We ran HSE06+D3 on a 2D sheet of monoclinic AsSBr (P2₁/m) (1 layer) and found that its calculated energy gap is 2.26 eV. As measured, bulk AsSBr (phase not stated) has a band gap of 2.5 eV (temperature dependence of conductivity).

When the (110) surface of RhZn (Pm-3m) (6.3 Å film) is calculated with HSE06, the calculated energy gap is 0.00 eV.

We ran r2SCAN on the (11-20) rhombohedral SrMgAuAg surface (R3m) (14.0 Å film) and found that its calculated energy gap is 0.00 eV.

We ran B3LYP on monoclinic ScInSi₂O₇ (C2) and found that its calculated energy gap is 5.76 eV.

When Cs2TlCl5 (I4mm) is calculated with GW (G0W0 from r2SCAN), the calculated energy gap is 4.97 eV.

When hexagonal BaPt₂In (P6₃/mmc) is calculated with HSE06, the calculated energy gap is 0.00 eV.

We ran LDA on trigonal Ti₂MoAl₈Ni (P3m1) and found that its calculated energy gap is 0.00 eV.

When the (010) monoclinic MgHgS₂ surface (Cm) (3.8 Å film) is calculated with HISS, the calculated energy gap is 3.50 eV.

We ran HISS on a film, in (100) orientation, of CaIrP (about 8 Å thick (on the ordered crystal's own axes), with Ba for the outermost Ca) and found that its calculated energy gap is 0.00 eV.

We ran PBEsol on monoclinic SnGe₂Te₃ (P2₁/m) (remark: doubtful: the gap is so narrow that the bands may be crossed or inverted) and found that its calculated energy gap is 0.06 eV.

When La4Ag3Sn (I4/mmm) is calculated with vdW-DF3-opt2, the calculated energy gap is 0.00 eV.

When monoclinic K₂CeCuAgS₄ (Cm) is calculated with HSE06, the calculated energy gap is 1.38 eV.

When a sheet of AgGaP2S6 (C2) (2 layers) is calculated with r2SCAN, the calculated energy gap is 1.62 eV.

When the (001) facet of monoclinic PbO₂ (lead dioxide) (C2/m) (8.4 Å film) is calculated with r2SCAN+rVV10, the calculated energy gap is 0.47 eV. Experiment gives bulk PbO2 (β, P42/mnm) an optical gap of 1.7 eV.

When the (010) orthorhombic CaPtSi surface (Pnma) (6.5 Å film) is calculated with HSE12, the calculated energy gap is 0.00 eV.

We ran PBEsol on orthorhombic Ru₃WNi₂Cu₂Al₈ (Fmmm) and found that its calculated energy gap is 0.00 eV.

We ran HSE06 on the (11-20) surface of BaRh2In (R-3m) (6.9 Å film) and found that its calculated energy gap is 0.00 eV.

When the (11-20) facet of rhombohedral LiInSe₂ (lithium indium selenide) (R-3m) (11.7 Å film) is calculated with r2SCAN, the calculated energy gap is 1.61 eV. As measured, bulk LiInSe2 (Pna21) has a band gap of 2.83 eV (298 K).

When tetragonal SrS₃ (strontium trisulfide) (P-42₁m) is calculated with GW (G0W0 from r2SCAN), the calculated energy gap is 3.02 eV.

When the (0001) rhombohedral Pd₃AuBi₂Sb₆ surface (R-3) (3.7 Å film) is calculated with HSE06, the calculated energy gap is 0.00 eV.

When the (100) tetragonal Cs₂MgBr₄ surface (I4/mmm) (10.7 Å film) is calculated with PBEsol, the calculated energy gap is 3.45 eV.

When rhombohedral NiCu₃ (R-3m) is calculated with r2SCAN+rVV10, the calculated energy gap is 0.00 eV. In experiments on Cu0.75Ni0.25 (alloy, Fm-3m), the band gap is 0 eV (metallic, no gap).

We ran HSE03 on the (100) surface of Ba4AsBr5 (Immm) (4.9 Å film) and found that its calculated energy gap is 2.12 eV.

When a film, in (0001) orientation, of Ca₃Mg₄Y₂ (about 10 Å thick (on the ordered crystal's own axes)) is calculated with LDA (VWN), the calculated energy gap is 0.00 eV.